{"formula": "titanium tin sulfide (TiSn2S6)", "sg": "C2/m", "case": "isolated sheet, 1 layer", "xc": "r2SCAN+rVV10", "electron affinity χ [eV]": 5.8}
{"formula": "GeSi5N8", "sg": "I-4", "xc": "GGA-PBEsol", "calculated largest energy gap near the Fermi level [eV]": 3.457, "calculated ε(lowest unoccupied) − ε(highest occupied) [eV]": 3.457}
{"formula": "Fe2Co2Ni", "sg": "C2/m", "case": "(001) surface, 5.5 Å film", "xc": "GGA-PBE", "net magnetic moment μ [μ_B/atom]": 2.0}
{"formula": "HfTaN2", "sg": "P-6m2", "case": "(11-20) surface, 6.1 Å film", "xc": "GGA-PBE", "work function Φ [eV]": 4.0}